First-principles data

We ran r2SCAN meta-GGA on Ta at the Σ11 (332)[1-10] symmetric tilt grain boundary of fcc Cu (solute on the Cu site 0.7 Å away from the interface plane, boundary area of 1.20 nm² per solute atom) (remark: this method missed its lab check) and found that its segregation energy ΔE_seg from a bulk Cu substitutional site (negative if bound) is -0.19 eV. We ran r2SCAN meta-GGA on Si segregated to the coincidence interface between Cu(111) and Al-terminated wurtzite AlN(0001) (solute substitution for Cu at a distance of 1.3 Å from the interface plane, one solute per 0.72 nm², 13:9 surface-cell coincidence, 13.9° rotation, strain on AlN -2.2% and -2.2%) (remark: not checked against measurements; an idealized interface, with no sites tried inside the AlN) and found that its segregation energy ΔE_seg from a bulk Cu substitutional site (negative if bound) is -0.29 eV. We ran r2SCAN meta-GGA on Nb-doped Cu(111)/bcc Ta(110) coincidence interface (in place of the most compressed Cu, solute density 1 per 0.78 nm², commensurate at 14:10 surface cells, rotated through 10.2°, Ta lattice strained by 3.1% and -2.7%) (remark: not checked against measurements; an idealized interface, with no sites tried inside the Ta) and found that its segregation energy ΔE_seg from a bulk Cu substitutional site (negative if bound) is -0.12 eV. We ran DFT (PBEsol) on Nb at the Cu(111)/TiN(111) coincidence interface with N-terminated TiN (one impurity atom per 0.66 nm², near-coincidence match of 4:3 surface cells, in-plane rotation 30°, misfit accommodated by straining TiN -2.4% and -2.4%) (remark: not checked against measurements; an idealized interface, with no sites tried inside the TiN; may depend strongly on the coverage; the two sides sheared, so it depends on the coverage) and found that its E_seg,min (from a bulk Cu substitutional site, negative if bound) is -2.57 eV. We ran RPBE on germanium at the coincidence interface joining the (111) face of copper to the tantalum-terminated (0001) face of trigonal Ta2N (one impurity atom per 0.72 nm², near-coincidence match of 13:9 surface cells, in-plane rotation 13.9°, misfit accommodated by straining Ta2N -1.2% and -1.2%) (remark: not checked against measurements; an idealized interface, with no sites tried inside the Ta2N) and found that its E_seg,min (from a bulk Cu substitutional site, negative if bound) is -0.27 eV. We ran RPBE on Na segregated to the coincidence interface between Cu(111) and Ru(0001) (1 solute per 0.72 nm², 13:12 surface unit cell match, twist angle 16.1°, Ru strain -2.7% and -2.7%) (remark: not checked against measurements; an idealized interface, with no sites tried inside the Ru) and found that its E_seg,min (from a bulk Cu substitutional site, negative if bound) is -0.22 eV. When Sn at the coincidence interface of Cu(111) with two sheets of 2H-MoS2 (one impurity atom per 1.04 nm², near-coincidence match of 19:12 surface cells, in-plane rotation 6.6°, misfit accommodated by straining MoS2 -0.2% and -0.2%) is calculated with rev-vdW-DF2 (remark: not checked against measurements; an idealized interface, with no sites tried inside the MoS2), the E_seg,min (from a bulk Cu substitutional site, negative if bound) is -0.04 eV. We ran r2SCAN meta-GGA on F at the Cu(111)/C-terminated 3C-SiC(-1-1-1) coincidence interface (one impurity atom per 0.72 nm², near-coincidence match of 13:9 surface cells, in-plane rotation 13.9°, misfit accommodated by straining SiC -1.4% and -1.4%) (remark: not checked against measurements; an idealized interface, with no sites tried inside the SiC) and found that its E_seg,min (from a bulk Cu substitutional site, negative if bound) is -0.59 eV. When scandium at the coincidence-lattice interface of copper (111) with the (0001) face of β-phase Si3N4 (solute substitution for Cu at a distance of 0.2 Å from the interface plane, one solute per 0.50 nm², 9:1 surface-cell coincidence, 0° rotation, strain on Si3N4 -0.3% and -0.3%) is calculated with r2SCAN meta-GGA (remark: not checked against measurements; an idealized interface, with no sites tried inside the Si3N4), the segregation energy ΔE_seg from a bulk Cu substitutional site (negative if bound) is -1.54 eV. We ran DFT (PBEsol) on gold at the coincidence-lattice interface of copper (111) with the tantalum-terminated (0001) face of WC-type TaN (one impurity atom per 0.66 nm², near-coincidence match of 4:3 surface cells, in-plane rotation 30°, misfit accommodated by straining TaN -0.6% and -0.6%) (remark: not checked against measurements; an idealized interface, with no sites tried inside the TaN) and found that its E_seg,min (from a bulk Cu substitutional site, negative if bound) is -0.07 eV. We ran r2SCAN meta-GGA on Ag segregated to the coincidence interface between Cu(111) and W(110) (1 solute per 1.11 nm², 10:8 surface unit cell match, twist angle 5.3°, W strain -0.3% and -2.3%) (remark: not checked against measurements; an idealized interface, with no sites tried inside the W) and found that its E_seg,min (from a bulk Cu substitutional site, negative if bound) is -0.07 eV. We ran RPBE on W segregated to the coincidence interface between Cu(111) and Ti(0001) (1 solute per 0.66 nm², 4:3 surface unit cell match, twist angle 30°, Ti strain -0.6% and -0.6%) (remark: not checked against measurements; an idealized interface, with no sites tried inside the Ti) and found that its E_seg,min (from a bulk Cu substitutional site, negative if bound) is -0.76 eV. When P at the coherent interface of Cu(111) with two sheets of h-BN (one solute atom per 0.66 nm², matched at 1:1 surface cells, rotated by 0°, BN strained by 0.7% and 0.7%) is calculated with rev-vdW-DF2 (remark: not checked against measurements; an idealized interface, with no sites tried inside the BN), the E_seg,min (from a bulk Cu substitutional site, negative if bound) is -0.84 eV.